According to PBEsol on r2SCAN+rVV10 geometries, an unsupported 6-cation-layer HfO<sub>2</sub> (001) slab cleaved from the tetragonal P42/nmc phase (Miller indices referred to a 3.6 × 3.6 × 5.2 Å cell, under +3% biaxial strain, clean surfaces) (remark: not checked against measurements; it may have no barrier to the lower form; only metastable) has a surface energy γ (mean of both faces, relative to the equally strained crystal) of 1.2 J/m2, an energy difference ΔE relative to the undeformed monoclinic (P21/c) bulk crystal of 569.2 meV per cation and an absolute electrostatic potential energy difference between the vacuum regions on either side of the slab of 0.00 eV.
At the LDA on r2SCAN+rVV10 geometries level, a free-standing (100) slab of polar orthorhombic (Pca21) Hf<sub>0.5</sub>Zr<sub>0.5</sub>O<sub>2</sub> with 3 cation layers (clean slab, c as the polar axis, Hf layers alternating with Zr layers) (remark: not checked against measurements; it may have no barrier to the lower form; only metastable) shows a surface energy γ (mean of both faces) of 2.1 J/m2, an E<sub>rel</sub> (reference: bulk monoclinic P21/c) of 1179.2 meV per cation and an E<sub>vac</sub> at the face with positive polarisation charge referenced to E<sub>vac</sub> at the face with negative polarisation charge of -0.10 eV.
According to LDA on r2SCAN+rVV10 geometries, an unsupported (0001) nanosheet of 3 cation layers taken from the wurtzite polymorph of GaN (P6_3mc) (2×2 surface unit cell (35 Å²) with 3 each of OH⁻ and H⁺ adsorbed on the positive and negative sides, respectively) (remark: not checked against measurements) has a surface energy γ (mean of both faces, relative to the crystal and free H2O at 0 K) of 0.2 J/m2 and an E − E(bulk P63mc wurtzite + free H<sub>2</sub>O) at 0 K of 56.0 meV per cation.
At the LDA on r2SCAN+rVV10 geometries level, a vacuum-separated ZrO<sub>2</sub> (-101) slab containing 8 cation layers and constructed from the monoclinic structure (space group P21/c) (with 3 adsorbed NH<sub>3</sub> per face in a 35 Å² surface unit cell) (remark: not checked against measurements) shows a surface energy γ (mean of both faces, relative to the crystal and free NH3 at 0 K) of 0.0 J/m2 and an E<sub>form</sub> from bulk monoclinic P21/c and free molecular NH<sub>3</sub> at 0 K of -8.2 meV per cation.
At the LDA on r2SCAN+rVV10 geometries level, a Pbcn GeO<sub>2</sub> (110) slab model (α-PbO<sub>2</sub> prototype, 4 cation layers, no substrate) (hkl in the 4.3 × 5.3 × 4.8 Å cell setting, 2 H<sub>2</sub>O/33 Å² adsorbed on each face) (remark: the same calculation in r2SCAN+rVV10 missed its lab check) shows a surface energy γ (mean of both faces, relative to the crystal and free H2O at 0 K) of -0.7 J/m2 and a binding energy per adsorbed H<sub>2</sub>O relative to the pristine film (negative for favorable binding) of -2.316 eV.
At the r2SCAN on r2SCAN+rVV10 geometries level, a free-standing (11-20) film of 6 cation layers cut from α (corundum, R-3c) Al2O3 (indexed on a 4.8 × 4.8 × 13.0 Å cell, with 1 × (O replaced by 2 Cl) on each face per 36 Å² cell) (remark: not checked against measurements) shows a surface energy γ (mean of both faces, relative to the crystal and free HCl and H2O at 0 K) of 1.6 J/m2, an excess energy over bulk α (corundum, R-3c) and free HCl and H<sub>2</sub>O at 0 K of 303.1 meV per cation, a reaction energy relative to the bare film per O replaced by 2 Cl, consuming HCl and releasing H<sub>2</sub>O (negative if favorable) of -1.443 eV and an absolute electrostatic potential energy difference between the vacuum regions on either side of the slab of 0.00 eV.
At the LDA on rescaled PBEsol geometries level, the crystal surface cut parallel to the (3 3 -1) plane of cubic Ir [#225] (unreconstructed (110) vicinal) (remark: not checked against measurements) shows a surface energy γ of 3.3 J/m2.
According to LDA on r2SCAN+rVV10 geometries, a freestanding (100)-oriented film of rocksalt ZnO (Fm-3m, 8 cation layers thick) (double-sided adsorption, 2 H<sub>2</sub>O per side per (2×2) cell of 36 Å²) (remark: the same calculation in r2SCAN+rVV10 missed its lab check) has a surface energy γ (mean of both faces, relative to the crystal and free H2O at 0 K) of 0.0 J/m2 and a binding energy per adsorbed H<sub>2</sub>O relative to the pristine film (negative for favorable binding) of -1.044 eV.